Calculated properties

According to r2SCAN, substitutional calcium on the lead site in rocksalt lead(II) selenide (Fm-3m, cubic) (on 1 of 16 sublattice sites) has a unit-cell edge length a of 6.168 Å, an average of the 6 shortest interatomic distances from the doping site of 3.021 Å and a volume change per atom of -0.540 %.

According to r2SCAN, substitutional arsenic on the aluminum site in titanium aluminium carbide 312 MAX phase (on 1 of 8 sublattice sites) has a unit-cell edge length a of 3.074 Å, a unit cell dimension c of 18.46 Å, an average of the 12 shortest interatomic distances from the doping site of 2.954 Å and a volume change per atom of -0.618 %.

At the r2SCAN level, tetragonal TiNi6Zn (P4/mmm, tetragonal) shows a unit-cell edge length a of 5.039 Å and a unit cell dimension c of 3.526 Å.

According to r2SCAN, substitutional tungsten on the tantalum site in cubic Ta3Sn (Pm-3n, cubic) (on 1 of 24 sublattice sites) has a unit-cell edge length a of 5.284 Å, an average of the 14 shortest interatomic distances from the doping site of 3.058 Å and a volume change per atom of -0.485 %.